[r²SCAN] trigonal LiTlHgF₆ in P-31c: average electron effective mass = 0.50 mₑ
[r²SCAN+rVV10] trigonal Ni₂PdTe₆ in P-31m: dNN(Ni–Te) = 2.59 Å, dNN(Pd–Te) = 2.70 Å
[r²SCAN] LaCu2 in I41/amd: reflectivity (450 nm) = 44 %, reflectivity (550 nm) = 62 %, reflectivity (633 nm) = 71 %, reflectivity (650 nm) = 71 %
[r²SCAN] tetragonal ZrNi₉Zn₂ in P4/mmm: absorption cross section per particle volume (C_abs/V) for a small sphere immersed in water, 400 to 700 nm = 15 μm²/μm³, absorption cross section per particle volume (C_abs/V) for a small sphere immersed in water, 700 to 1350 nm = 3.0 μm²/μm³
[r²SCAN] orthorhombic Cu₂ZnSiTe₂Se₂ in Fmm2: ratio of bulk to shear moduli (K/G) = 2.15, vl = 4.28 km/s, S-wave velocity VS = 2.29 km/s, average sound velocity = 2.56 km/s, Debye temperature TD = 265 K, minimum lattice thermal conductivity κ_min = 0.60 W/m-K
[r²SCAN] cubic Fe₄SnP₁₂ in Im-3: occupied P 3p band centre relative to EF = -4.19 eV
[r²SCAN + spin-orbit coupling] orthorhombic RbI₃ in Pnma: VB spin splitting = 0.00 meV, valence-band linear Rashba/Dresselhaus spin-splitting coefficient = 0.00 eV Å, conduction-electron spin splitting = 0.00 meV, CB spin-splitting coefficient α = 0.00 eV Å
[r²SCAN+U+rVV10] monoclinic Co(H₂PO₄)₂·2H₂O in P2₁/c: mean atoms-in-molecules (AIM) basin volume for Co = 9.4 Å^3, mean atoms-in-molecules (AIM) basin volume for H = 1.4 Å^3, mean atoms-in-molecules (AIM) basin volume for P = 2.8 Å^3, mean atoms-in-molecules (AIM) basin volume for O = 15.8 Å^3
[r²SCAN+U] monoclinic Mn₂P₅O₁₅ in P2/c: ΔEf = -2.35 eV atom⁻¹
[r²SCAN shifted to the HSE06 gap] monoclinic Li₃Pm₂DyS₆ in C2/m: refractive index at 589 nm normal to the ab plane = 2.39, index of refraction for a-polarized light (589 nm) = 2.51, RI at 589 nm (along b) = 2.51
[r²SCAN] tetragonal Mg₂InGa₂ in P4/mbm: absorption cross section per particle volume (C_abs/V) for a small sphere immersed in water, 400 to 700 nm = 8.4 μm²/μm³, absorption cross section per particle volume (C_abs/V) for a small sphere immersed in water, 700 to 1350 nm = 1.1 μm²/μm³
[r²SCAN] Zn3MnS4 in P-43m: principal component of the electric field gradient at the zinc site = -0.80 ×10²¹ V/m², EFG asymmetry parameter η at the Zn site = 0.01, magnitude of e²qQ/h at the Zn site = 2.36 MHz, highest zero-field quadrupole resonance frequency of the Zn nuclei = 0.707 MHz, principal component of the electric field gradient at the manganese site = 0.026 ×10²¹ V/m², EFG asymmetry parameter η at the Mn site = 0.00
[HSE] tetragonal PtCrSbO₆ in P4₂nm: largest sphere-integrated Cr moment magnitude = 2.44 μ_B
[r²SCAN] monoclinic Pd₈Cu₂In in C2/m: orbital-resolved DOS at EF for Pd 4d (eV⁻¹ per Pd atom) = 0.77, orbital-resolved DOS at EF for Cu 3d (eV⁻¹ per Cu atom) = 0.20, orbital-resolved DOS at EF for In 5s (eV⁻¹ per In atom) = 0.069, orbital-resolved DOS at EF for In 5p (eV⁻¹ per In atom) = 0.18
[r²SCAN] K2Mo4O13 in P-1: mean net atomic charge of K from Bader analysis = 0.91 e, mean net atomic charge of Mo from Bader analysis = 2.77 e, mean net atomic charge of O from Bader analysis = -0.99 e
[r²SCAN] CaCuZn3 in Cmcm: absorption cross section per particle volume (C_abs/V) for a small sphere immersed in water, 400 to 700 nm = 24 μm²/μm³, absorption cross section per particle volume (C_abs/V) for a small sphere immersed in water, 700 to 1350 nm = 2.2 μm²/μm³